CuBS2 (space group I-42d), Bi substituting for Cu, 1 in 8 by r²SCAN+rVV10 → substitutional energy 6.02 eV